Computed values

Compound & Space group & Case & Theory & Remark & Result \\
\hline
silicon (Si) & - & Zn–Zn complex (ZnSi–ZnSi), spin-polarized, total moment 2 μB at charge state 0 and 1 μB at charge state -1 & HISS & the spin is unsure; such barriers missed their lab check, and real ones can be far lower & Marcus capture barrier (hole capture at charge -1) 0.30 eV \\
amorphous In-Ga-Zn oxide (In:Ga:Zn = 2:3:1) & - & Zn atom (bonded to 5 O; 2.60 Å from the defect) at an O vacancy holding two H (charge +2; as one H on metal and a hydroxyl; the missing O was bonded to 1 In and 2 Ga; nearest metals Ga at 1.9 Å, In at 2.1 Å, Ga at 2.5 Å, In at 3.1 Å and Ga at 3.5 Å) & r2SCAN meta-GGA & such values missed their lab check; a learned potential made the glass & quadrupole coupling C_Q of ⁶⁷Zn -13.9 MHz; field-gradient asymmetry η 0.89 \\
amorphous In-Ga-O with In:Ga = 1:2 & - & O atom (neighbours Ga at 1.79 Å (which has 4 O), Ga at 1.97 Å (5 O), In at 2.11 Å (6 O)), undefected host, quenched structure no. 7 & HSE06 ΔSCF on r2SCAN geometries & not checked against measurements; a learned potential made the glass & core-level O 1s binding-energy shift (relative to its element's mean in the defect-free film) -0.70 eV \\
amorphous In-Zn oxide (In:Zn = 1:1) & - & Zn atom (with a share of the trapped electrons; neighbours O at 1.95, 1.98 and 2.05 Å; nearest metal In at 2.64 Å; 1.61 Å from the defect) at an O vacancy (charge 0; the missing O was bonded to 3 In and 1 Zn; nearest metals Zn at 1.6 Å, In at 2.0 Å, In at 2.0 Å, In at 2.9 Å and In at 3.1 Å) & LAK ΔSCF on r2SCAN geometries & not checked against measurements; a learned potential made the glass & core-level Zn 2p binding-energy shift (relative to its element's mean in the defect-free film) 0.27 eV \\
the reaction Ru(CH2CHCHCH2)(PhEt)* → Ru(CH2CHCHCH2)* + PhEt* on Ru(10-15) precovered with 11.8 H per nm² & - & 1.69 nm² cell, PhEt: ethylbenzene & r2SCAN+rVV10//rev-vdW-DF2 & the same calculation in rev-vdW-DF2 missed its lab check on clean surfaces' barriers; an adsorbate's ring lies on the surface, and has nearly left its metal & activation barrier from the adsorbed reactant 0.20 eV \\
gallium nitride (GaN) & - & Sc–vacancy complex (ScGa–VN), charge -1, spin 1, about Cs symmetry, nucleus: Ga with 4 N at 1.92 to 1.95 Å, 5.42 Å from the atom with the most spin, mean of 2 alike & PBEsol on HSE06 geometries & the ground state is unsure; the isotropic part lacks core polarization & isotropic ⁶⁹Ga hyperfine coupling a 44.7 MHz; axial ⁶⁹Ga hyperfine coupling b (A∥ = a + 2b) 2.00 MHz \\
orthorhombic titanium disilicide (TiSi2) & No. 63 & C49, cell setting with a shortest and b longest (a < c < b) & r2SCAN meta-GGA & - & Bader charge of Ti (on the site beside 10 Si) 1.20 e; Bader charge of Si (on the site beside 2 Si and 6 Ti) -0.75 e; Bader charge of Si (on the site beside 4 Si and 4 Ti) -0.46 e \\
low-cristobalite SiO2(101) (single-silanol coverage: 4.9 nm⁻²) & - & band of the bend of OH bonded to Si (the 2nd highest in wavenumber of 3 such; one mode per cell) at the reacting site before the step Mg-O-H* + HfCl4 → Mg-O-HfCl3* + HCl (earlier: MgCp2 binds at O-H and loses Cp as CpH, then H2O replaces the grafted group's Cp with OH, releasing CpH), computational cell 1.6 nm² in area & r2SCAN+rVV10 & such values missed their lab check in r2SCAN+rVV10; other bonds also changed, which the equation doesn't show & harmonic wavenumber 993 cm-1; harmonic wavenumber with D in place of H 776 cm-1 \\
Ag atom inserted into amorphous Si4O5N2 & - & midgap Fermi level & PBEsol on r2SCAN geometries & not checked against measurements; a learned potential made the glass & most stable charge state 1 e \\
reaction Rh(EtCp)(chd)* → Rh(cyclo[CH2CHCHCHCHCH])(EtCp)* + H* on Rh(211) precovered with 7.9 NH per nm² & - & 1.78 nm² cell, chd: 1,3-cyclohexadiene & harmonic transition-state theory on RPBE//rev-vdW-DF2 & may be too fast, as any rise to the separated fragments isn't counted; the reactant is unbound in this method, so this means little & log10 of the forward rate constant in s⁻¹ (200 °C) -1.2; log10 of the forward rate constant in s⁻¹ (300 °C) 1.2; log10 of the forward rate constant in s⁻¹ (400 °C) 2.9 \\
HfO2/SiO2 on s-Si0.75Ge0.25(001) (pseudomorphic to Si) & - & O atom (bonded to 2 Si at 1.61 to 1.63 Å with an angle of 143°; 4.8 Å from the defect's centre; 1.1 Å into the amorphous SiO2 from the Si0.75Ge0.25/SiO2 interface at the channel's upper face) at a Si vacancy with added 3 H (charge 0; spin moment 1 μB; 2.9 Å into the Si0.75Ge0.25 from the Si0.75Ge0.25/SiO2 interface at the channel's upper face) in a stack & HSE06 ΔSCF & atoms' shifts narrowly missed their lab check; one small model of the interface; the alloy is an ordered stand-in; the mean of any spin-split line & core-level O 1s binding-energy shift (relative to the same atom without the defect) 0.03 eV \\
SiH3Cl adsorbed on Ni-terminated δ-Ni2Si(100) (axes b < a < c) precovered with 22.9 Ni per nm² & - & slab area 1.05 × 10⁻¹⁴ cm² per cell & rev-vdW-DF2 & this method missed its lab check on clean surfaces; an adsorbed state may be short-lived; it may split as it lands & adsorption energy (negative if bound) -1.84 eV; change in adsorption energy from the clean surface (positive if weaker) 0.01 eV \\